orthorhombic CoVB₃ (Cmcm) by r2SCAN -> bulk modulus 306 GPa
rhombohedral MnPb₂TeO₆ (R3) by r²SCAN+U -> bulk modulus 100 GPa
YAl3(BO3)3(OH)3 (R3) by r²SCAN+rVV10 -> bulk modulus 162 GPa
rhombohedral MoInCu₂O₄ (R-3m) by r²SCAN+U -> bulk modulus 146 GPa